{"formula": "rhombohedral CsKScInCl6", "sg": "R3", "xc": "PBEsol", "remark": "doubtful", "mean electron mass [electron masses]": 1.36}
{"formula": "rhombohedral GaAl3N4", "sg": "R-3m", "case": "-1% biaxial strain parallel to (0001)", "xc": "PBEsol", "volume [Å³ per atom]": 8.4}
{"formula": "tetragonal CaCuN", "sg": "P42/mmc", "xc": "MACE-MPA-0 (machine-learned potential)", "elastic constant C44 [GPa]": 37.70, "Poisson's ratio (Hill average)": 0.262, "longitudinal speed of sound in a polycrystal [km/s]": 5.841, "transverse speed of sound in a polycrystal [km/s]": 3.317, "elastic Debye temperature [K]": 441.1}
{"formula": "Ga8TeSe7", "sg": "P3m1", "case": "+1.5% uniaxial strain along [11-20], other dimensions held", "xc": "B3LYP+SOC", "computed smallest direct gap [eV]": 1.359}
{"formula": "monoclinic CaEuSn4", "sg": "P2/m", "xc": "HISS", "remark": "doubtful: it relaxed to a cell whose proportions differ from the given one's by over 8%", "net moment [μB per atom]": 1.17}
{"formula": "rhombohedral CaCd2ZnSe4", "sg": "R3m", "case": "external pressure of 2 GPa", "xc": "PET-MAD-S 1.6 (machine-learned potential)", "remark": "without LO-TO splitting", "top optical phonon [cm⁻¹]": 271}
{"formula": "CsCl-type KH", "sg": "Pm-3m", "case": "+2.4% biaxial strain in the (001) plane, other dimensions held", "xc": "PET-OMat-S+D3(BJ) (machine-learned potential)", "lowest optical phonon at the zone centre (negative if imaginary) [cm⁻¹]": 400.3}
{"formula": "rhombohedral Ni3C (nickel carbide)", "sg": "R-3c", "xc": "r2SCAN", "volume [Å³ per atom]": 9.6}
{"formula": "trigonal TiZr3SSe7", "sg": "P3m1", "case": "+1% equibiaxial strain in (0001), other strain components zero", "xc": "HISS+SOC", "computed band gap [eV]": 0.98}
{"formula": "cubic Sr6HfO8", "sg": "Fm-3m", "xc": "PET-OMAD-S (machine-learned potential)", "longitudinal speed of sound in a polycrystal [km/s]": 5.643, "transverse speed of sound in a polycrystal [km/s]": 3.328, "elastic Debye temperature [K]": 427.1}
{"formula": "CsAg2F3", "sg": "Immm", "xc": "WC", "energy of formation [eV per atom]": -1.61}
{"formula": "tetragonal Ca3SnS4", "sg": "P4/mmm", "xc": "TASK", "mean electron mass [electron masses]": 0.17}
{"formula": "Sr2ZrPbO6", "sg": "Pm", "xc": "r2SCAN", "volume [Å³ per atom]": 19.0}
{"formula": "tetragonal BaMnGa2Ge", "sg": "P4/mmm", "xc": "PBEsol", "remark": "without LO-TO splitting", "top optical phonon [cm⁻¹]": 349}
{"formula": "monoclinic NbP4", "sg": "C2/c", "xc": "PET-MAD-S 1.6 (machine-learned potential)", "shear modulus (Hill average) [GPa]": 75.70, "Young's modulus (Hill average) [GPa]": 188.2, "Poisson's ratio (Hill average)": 0.243, "longitudinal speed of sound in a polycrystal [km/s]": 7.357, "transverse speed of sound in a polycrystal [km/s]": 4.285, "elastic Debye temperature [K]": 545.5}
{"formula": "tetragonal Cu5AuIn2", "sg": "I4/mmm", "xc": "r2SCAN+SOC", "energy of formation [eV per atom]": -0.01}